First-principles data

Q: What does r²SCAN with HSE06 band edges give for H on O's site in WO3 [P21/c] (site 4e at 0.04 0.54 0.28, in the growth that favours it most) (remark: further charges may be stable)?
A: The charge-state +1 formation energy (EF at the VB maximum) is -0.84 eV.

Task: estimate the r²SCAN with HSE06 band edges result for Nb on Th's site in Ca2ThSi8O20 [I422] (in the growth that favours it most).
Answer: charge-state +1 formation energy (EF at the VB maximum) -0.86 eV, charge-state 0 formation energy (EF at the VB maximum) 2.27 eV and charge-state -1 formation energy (EF at the VB maximum) 7.84 eV

Task: estimate the r²SCAN with HSE06 band edges result for Ti_Nb in lithium niobium oxide (Li3NbO4) [#13] (under the most favorable growth conditions for the defect) (remark: further charges may be stable).
Answer: charge-state 0 formation energy (EF at the VB maximum) 1.25 eV and charge-state -1 formation energy (EF at the VB maximum) 2.69 eV

Task: estimate the r²SCAN with HSE06 band edges result for Fe on Sb's site in SbO(AsO4) [P212121] (in the growth that favours it most).
Answer: charge-state +1 formation energy (EF at the VB maximum) 1.48 eV, charge-state 0 formation energy (EF at the VB maximum) 2.35 eV, charge-state -1 formation energy (EF at the VB maximum) 4.78 eV and charge-state -2 formation energy (EF at the VB maximum) 8.05 eV